Computed values

| Formula | Space group | Functional | Formation energy per atom [eV atom⁻¹] |
|---|---|---|---|
| Ag$_2$BiGaSe$_4$ | I$\bar{4}$, tetragonal | WC | -0.24 |